Simulation summary

CNbTi in P3̄m1, m/n superlattice, m = 2, n = 2 by HSE06 => D(E) averaged from about 0.4 eV below to about 0.4 eV above E_F 0.552 states/eV per atom
PSb₂Y₃ in I4/mmm by PET-OMAD-S (machine-learned potential) => second-order elastic constant C44 27.25 GPa, Poisson's ratio (Voigt–Reuss–Hill average) 0.251, polycrystalline P-wave velocity 4.670 km/s, v_t (polycrystal) 2.692 km/s, Debye temperature (elastic) 299.0 K
FeMo₄ in I4/m by SevenNet-l3i5 (machine-learned potential) => heat of formation 0.04 eV/atom
LaORh₂Si₂ in I4/mmm by PBEsol => D(E) averaged from about 0.4 eV below to about 0.4 eV above E_F 0.404 states/eV per atom
Ba₂BrClH₂O₂ in P3m1, m/n superlattice, m = 1, n = 1 by PBEsol+D3(BJ) => heat of formation -2.34 eV/atom
AgPd₂Zn in P4/mmm by HSE06 => cell volume per atom 15.2 Å^3/atom
BiMnNi₆ in Fm3̄m, m/n superlattice, m = 1, n = 1 by PBEsol => calculated energy band gap 0.00 eV
AgHf₄HgN₂ in P6̄m2, m/n superlattice, m = 1, n = 1 by r²SCAN => heat of formation -1.00 eV/atom